First-principles data

SrAlSiN3 (P21); r²SCAN; mean distance from N to its 2 nearest neighbours: 1.789 Å